First-principles data

formula & space group & case & functional & remark & result \\
\hline
Al3InP4 & P-43m & Rh-for-Al substitution (Rh_{Al}), an ordered alloy & HSE06 & - & photoluminescence linewidth at 300 K for recombination of a valence-band hole with the defect in charge state -1 0.26 eV \\
AlRu & Pm-3m & Sc solute, rich limits set by the pure elements or spontaneous vacancies, ignoring other compounds & RPBE on r2SCAN geometries & the same calculation in r2SCAN missed its lab check; this route is in doubt & equilibrium Ea for Ru-vacancy-assisted diffusion from the ground-state site, Ru-rich 4.78 eV; Ru-rich equilibrium activation enthalpy of diffusion via V_Al, with its most stable site as the zero of energy 5.16 eV; Al-rich equilibrium activation enthalpy of diffusion via V_Ru, with its most stable site as the zero of energy 2.27 eV; equilibrium Ea for Al-vacancy-assisted diffusion from the ground-state site, Al-rich 7.73 eV \\
bcc V(110)/fcc Ir(111) interface & - & listed from the bottom up, matched at 15:14 surface cells, strained by up to 1.8%, close-packed rows parallel & LDA + Landauer transport & the same calculation in r2SCAN missed its lab check; an idealized interface; its magnetic state is unsure & spin-up RA product 1.37 fΩ m²; specific resistance of the spin-down channel 1.37 fΩ m² \\
anatase TiO2 with 1 Sc for Ti and 1 P for Ti in 16 formula units & - & lowest arrangement found, stress-free & HSE06 on r2SCAN+rVV10 geometries & the same calculation in r2SCAN+rVV10 missed its lab check; these methods wrongly put other TiO2 phases below rutile & energy relative to rutile -108.5 meV per formula unit \\
first intermediate in the aqueous cleavage of the Si-B bond of SiF3-BH3⁻ (a cluster model of boron-doped silicon) by HF2⁻ & - & 3 further explicit waters, etchant at 1 mol/L, associative path; at this point: adduct & B3LYP-D4/C-PCM & continuum solvation is poor at so high a charge & Si–B(leaving group) distance 1.999 angstrom \\
β-Ga2O3 & C2/m & Ag on Ga's site, charge -1, spin 1/2, on the Ga site with 6 O at a mean 2.00 Å, about C1 symmetry, nucleus: Ga with 4 O at 1.81 to 1.87 Å, 3.29 Å from the atom with the most spin & HSE06 & the isotropic part lacks core polarization & A_iso(⁶⁹Ga) -12.8 MHz; dipolar hyperfine coupling T(⁶⁹Ga) (A∥ = A_iso + 2T) 1.11 MHz \\
S penetration into γ-TiAl through its Al-terminated (110) surface & - & indices of the four-atom cell, 1.5 S atoms/nm², from its most stable site up to 2.15 Å deep to that 2.15 to 5 Å deep & RPBE on rescaled rev-vdW-DF2 geometries & not checked against measurements; metastable, as a structure with a displaced host atom lies lower & overall energy barrier without zero-point correction 2.29 eV \\
Cu incorporated on an interfacial Sc lattice site in a commensurate Al3Sc(111)/Ru(0001) heterostructure & - & one solute atom per 0.87 nm², matched at 3:13 surface cells, rotated by 16.1°, Ru strained by 2.7% and 2.7% & r2SCAN & not checked against measurements; an idealized interface, with no sites tried inside the Ru & solute binding energy at the most stable site relative to a substitutional site in bulk Al3Sc, negative if bound -1.50 eV \\
β-Si3N4(0001) with 6.0 OH and 6.0 NH per nm², after adsorbing 4.0 HCl per nm² & - & removal of one surface atom as NH3(g), 1.50 nm² cell & rev-vdW-DF2//r2SCAN+rVV10 & not checked against measurements; a rebuilt layer, which a real surface needn't reach; an upper bound; the starting surface has a lower form & removal energy at the easiest site found, with any ligands taken from the surface 1.68 eV \\
HfO4Zr & Pc & O–Si complex (O_{i}–Si_{Hf}), polar orthorhombic phase, Hf and Zr in alternate (001) planes, charge -2, at a 3-fold site of O, C1 symmetry, local vibrational mode: the highest of 3 found about its light atoms, mainly a stretch of Si-O & r2SCAN & its lab check passed, but had no case like this & ν_harm(¹⁸O) − ν_harm(¹⁶O) for isotopic substitution of the defect O -22.5 1/cm; harmonic vibrational frequency shift on substituting ³⁰Si for the defect's ²⁸Si -6.7 1/cm \\
boron- and gadolinium-codoped wurtzite AlN, with 12.5% and 12.5% of cation sites occupied, respectively & - & stress-free, one quasi-random Al36B6Gd6N48 cell, uniform polarization reversal through the layered hexagonal structure & r2SCAN & - & Ps = ΔP/2 along the c axis 130.5 μC/cm2 \\
amorphous In-Ga-Zn oxide (In:Ga:Zn = 4:1:1) & - & Ga atom (with a share of the trapped electrons; neighbours O at 1.86, 1.88 and 2.00 Å; nearest metal Zn at 2.44 Å; 4.07 Å from the defect) at interstitial H (charge -1; as a hydroxyl; nearest metals Zn at 2.4 Å, In at 2.7 Å, In at 3.1 Å, Ga at 3.1 Å and Ga at 3.2 Å) & LAK on r2SCAN geometries & such values missed their lab check; a learned potential made the glass; it may ionize in a larger cell; metals trap two of the electrons, and in HSE06 such forms are almost never as stable as charge +1; includes a lasting rearrangement of the glass & ⁷¹Ga C_Q 22.8 MHz; EFG asymmetry parameter η 0.21 \\
fluorinated hexagonal La2O3(0001), with 15.0 F per nm² & - & band of the antisymmetric La-F stretch of F bonded to three La (mixed with the antisymmetric La-F stretch of F bonded to four La; La-F stretch of F bonded to three La; 4 modes per cell), 1.2 nm² cell & rev-vdW-DF2 & such values missed their lab check in r2SCAN+rVV10; one of several forms of this termination; less sure, as it couples to atoms that were held & intensity-weighted band centre (harmonic) 312 1/cm \\
clean, distorted cubic TaN(100) surface & - & C atom (bonded to H and 2 C, and to Ta of the surface; C-C 1.36 to 1.47 Å, C-surface Ta 2.85 Å; one of 2 alike) of intact adsorbed MgCp2, coverage 0.65 per nm² & RPBE ΔSCF on r2SCAN+rVV10 geometries & not checked against measurements; the thin slab distorts; the surface is metastable, as it has a lower form; partly dissociated, with a bond stretched by over 18%; the slab is probably too thin, so it may be 0.4 eV off & core-level C 1s binding-energy shift (relative to C bonded to H, 2 C and Mg in gaseous MgCp2, after adding the adsorbate-free surface's work function) -2.21 eV \\
polar orthorhombic (Pca21) HfO2 with Nd on 6.25% of the cation sites and compensating vacancies on 1.56% of the O sites & - & (001) film at 0% biaxial strain, one quasi-random Hf30Nd2O63 cell, uniform polarization reversal with oxygen crossing the cation planes, through Pbcm & r2SCAN+rVV10 & this method missed its lab check; real films switch at far lower fields & Ec (intrinsic, max. path slope, forward) 18.2 MV/cm; intrinsic coercive field from the maximum slope of the switching path, backward 17.7 MV/cm \\
TiN(001)–amorphous Ta2O5–TiN(001) junction with O added at an areal density of 5.2 nm⁻² & - & O atom (bonded to 1 H at 0.97 Å, 1 Ti at 2.06 Å and 1 Ta at 2.13 Å; bonded to the added H; 2.0 Å into the amorphous Ta2O5 from the electrode's outer plane) at interstitial H (2.4 Å into the amorphous Ta2O5 from the electrode's outer plane) in a stack & r2SCAN ΔSCF & atoms' shifts narrowly missed their lab check; one small model of the interface; the shift's zero is unsure by a few tenths of an eV & O 1s XPS peak shift toward higher binding energy relative to the mean line of defect-free a-Ta2O5 at 3–5.5 Å from the metal 1.22 eV \\